Simulation summary

| crystal | symmetry | system | method | result |
|---|---|---|---|---|
| Cu$_2$HgSiTe$_2$Se$_2$ | C2, no. 5 | - | HSE06 + SOC | intrinsic thermopower at 600 K -341 uV/K; intrinsic thermopower at 900 K -262 uV/K |
| spinel Cu$_2$GeO$_4$ | - | inner-shell 3d electrons of Ge atoms, reference: germanium, in space group 227 | r²SCAN | core-level-to-VBM binding energy difference 29.29 eV; core-level shift -0.07 eV; core-level shift in the initial-state approximation -0.78 eV; core-level shift due to final-state effects 0.71 eV |